{"compound": "SnGeO4", "space_group": "Pmn21", "system": "Bi substituting for Ge, 1 in 4", "method": "PET-OMat-S (machine-learned potential)", "substitution energy [eV]": 2.53}